Computed values

According to r2SCAN+rVV10, K2NaScI6 (R3) has an abs(CQ) for Sc of 0.689 MHz and a position of the highest-frequency peak in the scandium NQR spectrum of 0.148 MHz.
At the r2SCAN level, ScGeNbO6 (P4_2nm) shows an abs(CQ) for Ge of 18.9 MHz, a position of the highest-frequency peak in the germanium NQR spectrum of 3.10 MHz, an EFG Vzz (Nb) of -4.29 ×10²¹ V/m², an EFG asymmetry (Nb) of 0.50, an abs(CQ) for Nb of 33.2 MHz and a position of the highest-frequency peak in the niobium NQR spectrum of 5.42 MHz.